{"formula": "amorphous indium gallium zinc oxide with an atomic ratio of In:Ga:Zn = 2:1:3", "case": "In atom (bonded to 6 O; 3.69 Å from the defect) at an O vacancy holding one H (charge -1; as H on metal; the missing O was bonded to 2 In and 1 Ga; nearest metals Ga at 2.0 Å, In at 2.4 Å, In at 2.4 Å, Zn at 3.1 Å and Ga at 3.1 Å)", "xc": "LAK on r²SCAN geometries", "remark": "such values missed their lab check, which had only other elements; a learned potential made the glass; it may ionize in a larger cell; metals trap two of the electrons, and in HSE06 such forms are almost never as stable as charge +1; includes a lasting rearrangement of the glass", "quadrupole coupling constant C_Q of ¹¹⁵In [MHz]": 164}
{"formula": "β-Si3N4(0001) with surface group densities of 6.0 nm⁻² for NH2 and 6.0 nm⁻² for NH", "case": "etch step (*N)SiF3 + COF2(g) → *N(COF) + SiF4(g) (COF2 breaking the last Si-N back bond; once the site has reacted with 2 HF; the site also has a dative bond), 1.50 nm² slab model", "xc": "rev-vdW-DF2//r²SCAN+rVV10", "remark": "not checked against measurements; the reference surface relaxed to a lower form", "energy change on adsorption of the intact reactant (negative if bound) [eV]": -0.35, "ΔE_rxn (separated reactants → separated products, best site found) [eV]": -1.11}
{"formula": "amorphous GeSe2", "case": "one CH4 molecule, at one cell's bottleneck, centred 1.84 Å from the nearest atom of the undisturbed glass, closest contact H to Se 2.52 Å", "xc": "rev-vdW-DF2 on r²SCAN+rVV10 geometries", "remark": "not checked against measurements; a learned potential made the glass; the gas only turns or shifts at the saddle; the barrier is only a lower bound for its path; a lower path may be missing; counted from a lower form of the glass", "ETS − E_min for diffusion (TS: highest point of the easiest path through the glass, min: lowest-energy site) [eV]": 1.16}
{"formula": "NiSi(010) (clean surface, Pnma indexing, b = shortest axis)", "case": "C atom (bonded to H and 2 C; one of 2 alike) of adsorbed MgCp2 (with a ligand detached from its metal), θ = 0.89 nm⁻²", "xc": "r²SCAN on r²SCAN+rVV10 geometries", "remark": "the thin slab distorts; the surface is metastable, as it has a lower form; partly dissociated, with a bond stretched by over 18%; at best metastable, as a reacted form is lower", "ground-state QTAIM charge of C [e]": -0.16, "final-state partial charge on C from Bader analysis, including the charge of the core hole [e]": -1.29, "gain in QTAIM electron population of the adsorbate due to the core hole (exaggerates the charge transfer)": 0.71, "range of initial-state C 1s core-level shifts among like atoms (max − min) [eV]": 0.11}
{"formula": "otherwise clean germanium (001)-(2×1) surface", "case": "reaction SiH2Cl* → SiHCl* + H* (decomposition of an adsorbed fragment; the group's H moves to a surface Ge atom that is three or more bonds from its site, and its Si atom bonds to a surface Ge atom that is two bonds from its site) at the two atoms of one dimer (Ge-SiH2Cl and Ge-Cl), lateral cell area of 2.56 nm²", "xc": "HSE06-D3(BJ)//r²SCAN+rVV10", "remark": "not checked against measurements; the reference surface relaxed to a lower form", "reaction energy to the product at the most stable site found [eV]": -0.14}
{"formula": "Ir_Rh in RhSi(011) (structure type MnP, Si termination, depth 0.5 Å)", "case": "indexed with b < a < c", "xc": "rev-vdW-DF2", "height of the iridium atom over the uppermost atoms of the pristine surface [Å]": -0.54, "off-center displacement of Ir [Å]": 0.03, "distance between Ir and the closest Si atom [Å]": 2.36, "distance between Ir and the closest Rh atom [Å]": 2.81, "QTAIM charge of Ir [e]": -1.35, "largest host-lattice atomic displacement u_max [Å]": 0.04}
{"formula": "transition state of oxygen in-diffusion at the aluminum-terminated NiAl(100) surface", "case": "O areal density 1.5 nm⁻², path endpoints: lowest-energy subsurface sites ≤ 2.15 Å and 2.15–4.3 Å deep", "xc": "rev-vdW-DF2", "lower of the two O vibrational frequencies perpendicular to the path (host atoms fixed) [cm-1]": 326, "O vib. freq. (fixed host, higher of 2 modes ⊥ to path) [cm-1]": 807}
{"formula": "a free-standing (112) film of 8 cation layers cut from tetragonal (P42/nmc) Hf0.5Zr0.5O2", "case": "indexed on a 3.6 × 3.6 × 5.2 Å cell, Hf and Zr in alternate planes, with 1 HCl taken up on each face per 37 Å² cell", "xc": "PBEsol on r²SCAN+rVV10 geometries", "remark": "not checked against measurements", "ΔE_bulk of the parent phase relative to the m-phase (P21/c) [meV per cation]": 106.6}
{"formula": "diamond (carbon)", "case": "Li_C center, charge -1, spin 1, about Cs symmetry, nucleus: C with 4 C at 1.49 to 1.55 Å, 1.49 Å from the atom with the most spin, mean of 2 alike", "xc": "PBEsol on HSE06 geometries", "isotropic HFCC for ¹³C [MHz]": -5.09, "dipolar part of the ¹³C hyperfine interaction, (A∥ − A_iso)/2 [MHz]": 0.95, "atomic spin population (Voronoi partitioning) [electrons]": 0.006}
{"formula": "O/Ru(0001) at θ = 1/4 ML, hcp hollow sites, (2×2)", "case": "band of the symmetric Ti-O stretch of O bonded to three Ru and Ti (mixed with the Ru-O stretch of O bonded to three Ru and Ti; one mode per cell) at the reacting site after the step TiCl4 → TiCl3* + Cl*, A_cell = 1.0 nm²", "xc": "GGA-PBEsol", "remark": "such values missed their lab check in r2SCAN+rVV10; the product may have lower forms", "harmonic normal-mode frequency [cm-1]": 596}
{"formula": "dissociation of adsorbed Al(CH3)3 into adsorbed Al(CH3)2 and CH3 on the Al/Sc-terminated Al3Sc(111) surface bearing 4.3 N(CH3)2 per nm²", "case": "lateral cell area: 1.16 nm²", "xc": "harmonic transition-state theory on r²SCAN+rVV10//rev-vdW-DF2", "remark": "the same calculation in rev-vdW-DF2 missed its lab check on clean surfaces' barriers; the saddle has no imaginary mode on a rigid slab; the layer rearranges into a higher form than its reference, and a lower one may exist; the barrier may be too low, as DFT didn't follow the whole path", "log10 of the reverse rate constant in s⁻¹ at 300 °C, per site at unit coverages": 1.2, "log10(reaction probability per collision from the gas) at 300 °C, site blocking by the layer ignored": -10.0}
{"formula": "AlCl3* → AlCl2* + Cl* on Ni(111)", "xc": "r²SCAN+rVV10//rev-vdW-DF2", "remark": "this method puts whole depositions too far uphill", "ΔE_rxn (species adsorbed separately) [eV]": -0.22}
{"formula": "hydroxylated monoclinic HfO2 (-111) facet with 2.3 terminal OH and 2.3 μ-OH groups per nm²", "case": "surface O atom (bonded to H and Hf, and to In of the adsorbate; 0.1 Å above the adsorbate-free surface's top heavy atom) beside intact adsorbed InCl3, θ = 0.76 nm⁻²", "xc": "r²SCAN ΔSCF on r²SCAN+rVV10 geometries", "remark": "its lab check passed, but had no case like this", "O 1s core-level binding energy (CLBE, from the surface's pre-adsorption vacuum level, aligned to one measured peak) [eV]": 536.70, "O 1s core-level shift with respect to the substrate line [eV]": 1.50, "O 1s BE shift from the substrate line (initial-state part only) [eV]": 0.52, "O 1s core-level shift from the substrate line (final-state part only) [eV]": 0.98}
{"formula": "β-gallium sesquioxide", "sg": "C2/m", "case": "Zn_i center, q = +2", "xc": "r²SCAN", "dNN(Zn–O) [Å]": 1.84, "spring constant for stretching between zinc and the closest oxygen atom [eV/Å²]": 14.9, "Zn–O distance (2nd to 3rd nearest O atoms) [Å]": 1.92, "bond-stretching force constant between zinc and each of its 2nd to 3rd closest oxygen atoms [eV/Å²]": 8.7, "separation between zinc and its 4th closest neighboring oxygen atom [Å]": 2.22, "Zn–O stretching force constant for the 4th nearest O atom [eV/Å²]": 1.0}
{"formula": "4H-carborundum", "case": "C_Si-F_C complex, 4H host, defect of charge -3 at the Si site having 4 C atoms between 1.89 and 1.90 Å away", "xc": "r²SCAN", "remark": "such values missed their lab check", "initial-state Si 2p core-level shift ΔEB with respect to the perfect crystal for the atom at 3.7 Å from the defect centre [eV]": -1.62}
{"formula": "Ti2AlN", "sg": "P6_3/mmc", "case": "manganese diffusing by the vacancy mechanism, on the Al sublattice, in a pair with one Al vacancy", "xc": "PBEsol on r²SCAN geometries", "remark": "not checked against measurements", "impurity–vacancy binding energy (positive if attractive) [eV]": -0.05}
{"formula": "HCO adsorbed on Mo(110) with a precoverage of 7.1 CO nm⁻²", "case": "lateral cell area: 1.12 nm²", "xc": "rev-vdW-DF2", "remark": "the layer rearranges into a higher form than its reference, and a lower one may exist", "q_Bader(ads) [e]": -1.06, "adsorption-induced work function change [eV]": -0.34, "harmonic ν_max of the adsorbate [cm-1]": 2968}
{"formula": "monoclinic zirconium(IV) oxide", "sg": "P2_1/c", "case": "Cl_O-Si_Zr complex, charge 0, spin 1/2, on the O site with 3 Zr at a mean 2.09 Å, about C1 symmetry, nucleus: Zr with 7 O at 2.07 to 2.27 Å, 3.18 Å from the atom with the most spin", "xc": "PBEsol on HSE06 geometries", "remark": "hardly checked against measurements for such a metal; this charge is never the stable one; the orbital term is left out, and may be large; the isotropic part lacks core polarization", "⁹¹Zr dipolar hyperfine term T (A∥ = a_iso + 2T) [MHz]": -6.68}
{"formula": "amorphous indium gallium zinc oxide with an atomic ratio of In:Ga:Zn = 2:1:2", "case": "O atom (bonded to 1 In, 1 Ga and 1 Zn; 3.71 Å from the defect) at interstitial H (charge -1; as a hydroxyl; nearest metals Zn at 2.3 Å, Zn at 2.4 Å, In at 2.4 Å, Zn at 2.5 Å and Ga at 3.3 Å)", "xc": "r²SCAN", "remark": "not checked against measurements; a learned potential made the glass; it may ionize in a larger cell; metals trap two of the electrons, and in HSE06 such forms are almost never as stable as charge +1; without the cell's charged background, about 0.2 eV higher per unit of positive charge; with the core hole its sign may differ", "initial-state O 1s binding energy relative to the average for oxygen in the defect-free film [eV]": -0.41, "initial-state contribution to the O 1s binding energy shift, referenced to the same atom with no defect present [eV]": -0.15}
{"formula": "interstitial H near the GeO2/Ge(001) interface", "case": "distance to interface 1 = 5.0 Å, in a-GeO2, CN(O) = 1 at q = +1, CN(O) = 1 at q = -1", "xc": "HISS", "remark": "one site in one model; a metastable level in HSE06; the H stays a proton, with its electrons on the stack's own atoms; not converged with the cell's size; its depth differs with its charge; the same calculation in HSE06 missed its lab check", "+1/0 trap level above the germanium valence band edge [eV]": 0.54}
{"formula": "amorphous indium gallium zinc oxide with an atomic ratio of In:Ga:Zn = 2:3:1", "case": "In atom (bonded to 7 O; to 6 O without the defect; 2.40 Å from the defect) at an O vacancy (charge +2; the missing O was bonded to 3 In and 1 Ga; nearest metals In at 2.4 Å, In at 2.4 Å, In at 2.5 Å, Ga at 2.6 Å and Ga at 2.6 Å)", "xc": "r²SCAN", "remark": "not checked against measurements; a learned potential made the glass; includes a lasting rearrangement of the glass; without the cell's charged background, about 0.2 eV higher per unit of positive charge; with the core hole its sign may differ", "initial-state In 1s binding energy relative to the average for indium in the defect-free film [eV]": 0.32, "initial-state contribution to the In 1s binding energy shift, referenced to the same atom with no defect present [eV]": 0.21}
{"formula": "MFM capacitor at V = 0 (film: Pca21 Hf0.5Zr0.5O2 (001), both electrodes: IrO2 (100) with O termination)", "case": "10 cation planes thick, ordered alloy, rutile IrO2 strained to fit the film, abrupt single-domain model, polarization counted from cubic fluorite, planes counted from the interface that the polarization points away from", "xc": "r²SCAN+rVV10", "remark": "not checked against measurements; the film became distorted at an interface", "local cation–anion polar displacement normal to the interface at cation plane 8 [Å]": 0.20, "local cation–anion polar displacement normal to the interface at cation plane 9 [Å]": 0.19}
{"formula": "reaction Rh(acac)(cod)* → Rh(cod)* + acac* on Rh(111) precovered with 5.7 NH per nm²", "case": "1.57 nm² cell, acac: acetylacetonate, cod: 1,5-cyclooctadiene", "xc": "optB88-vdW//rev-vdW-DF2", "remark": "the same calculation in rev-vdW-DF2 missed its lab check on clean surfaces' barriers; any barrier to entering the layer is left out", "apparent activation energy relative to the gas-phase reactant [eV]": -0.31}
{"formula": "bare hexagonal La2O3(0001)", "case": "ordered monolayer of the amine C10H6F17N (R-NH2 → RNH2*, R = 1H,1H,2H,2H-perfluorodecyl)", "xc": "BEEF-vdW on rev-vdW-DF2 geometries", "remark": "this kind of calculation missed its lab check", "surface coverage that minimizes the energy per molecule (out of 2.49, 2.99 and 3.74) [molecules/nm²]": 2.99}